DFT results

r2SCAN gives face-centered cubic Au a shear modulus of elasticity of 18.5 GPa, a modulus of elasticity of 53.5 GPa, a transverse contraction ratio of 0.44, a ρ of 18.7 g/cm³, an incompressibility K of 154 GPa and an elastic anisotropy index Aᵁ of 0.98. When it is measured, the shear modulus is 27.5 GPa, the Young's modulus is 80 GPa, the Poisson's ratio is 0.44 (annealed), the density is 19.32 g/cm³ (cast) and the bulk modulus is 171 GPa (isothermal).

r2SCAN gives Ba₂RuZn₄ (I4/mmm) a shear modulus of elasticity of 12.0 GPa, a modulus of elasticity of 32.4 GPa, a transverse contraction ratio of 0.36, a ρ of 5.23 g/cm³, an incompressibility K of 36.5 GPa and an elastic anisotropy index Aᵁ of 3.0.

r2SCAN predicts that Nd₂Fe₂Si₂C (C2/m) has a shear modulus of elasticity of 63.8 GPa, a modulus of elasticity of 155 GPa, a transverse contraction ratio of 0.22, a ρ of 6.47 g/cm³, an incompressibility K of 88.6 GPa and an elastic anisotropy index Aᵁ of 1.0.

r2SCAN predicts that Li2TiS3 (C2/m) has a shear modulus of elasticity of 37.1 GPa, a modulus of elasticity of 90.6 GPa, a transverse contraction ratio of 0.22, a ρ of 2.66 g/cm³, an incompressibility K of 53.6 GPa and an elastic anisotropy index Aᵁ of 0.19.

r²SCAN+rVV10 predicts that Sr₂MnZrSe₅ (Cmc2₁) has a shear modulus of elasticity of 23.8 GPa, a modulus of elasticity of 60.3 GPa, a transverse contraction ratio of 0.27, a ρ of 5.10 g/cm³, an incompressibility K of 42.0 GPa and an elastic anisotropy index Aᵁ of 0.47.

r²SCAN+U predicts that NiTi₂(PO₄)₃ (R-3c) has a shear modulus of elasticity of 63.6 GPa, a modulus of elasticity of 167 GPa, a transverse contraction ratio of 0.31, a ρ of 3.35 g/cm³, an incompressibility K of 145 GPa and an elastic anisotropy index Aᵁ of 0.08.

r2SCAN predicts that Ba₂Bi₂O₅ (P4/mmm) has a shear modulus of elasticity of 33.8 GPa, a modulus of elasticity of 89.6 GPa, a transverse contraction ratio of 0.33, a ρ of 7.90 g/cm³, an incompressibility K of 83.4 GPa and an elastic anisotropy index Aᵁ of 5.0.

r2SCAN gives Ca₄MnN₄ (P-1) a shear modulus of elasticity of 41.5 GPa, a modulus of elasticity of 109 GPa, a transverse contraction ratio of 0.31, a ρ of 3.36 g/cm³, an incompressibility K of 92.4 GPa and an elastic anisotropy index Aᵁ of 1.6.

r2SCAN predicts that Mg₁₀Ir₁₉B₁₆ (I-43m) has a shear modulus of elasticity of 69.3 GPa, a modulus of elasticity of 188 GPa, a transverse contraction ratio of 0.35, a ρ of 11.4 g/cm³, an incompressibility K of 213 GPa and an elastic anisotropy index Aᵁ of 0.18.

r²SCAN+rVV10 gives LaGaBiSb (C222₁) a shear modulus of elasticity of 36.6 GPa, a modulus of elasticity of 91.7 GPa, a transverse contraction ratio of 0.25, a ρ of 7.83 g/cm³, an incompressibility K of 60.8 GPa and an elastic anisotropy index Aᵁ of 0.45.

r2SCAN predicts that YRhPdIn (F-43m) has a shear modulus of elasticity of 19.1 GPa, a modulus of elasticity of 54.5 GPa, a transverse contraction ratio of 0.43, a ρ of 9.21 g/cm³, an incompressibility K of 126 GPa and an elastic anisotropy index Aᵁ of 15.

r²SCAN+rVV10 predicts that Ba₂SeS (R-3m) has a shear modulus of elasticity of 25.0 GPa, a modulus of elasticity of 62.9 GPa, a transverse contraction ratio of 0.26, a ρ of 4.67 g/cm³, an incompressibility K of 43.5 GPa and an elastic anisotropy index Aᵁ of 1.0.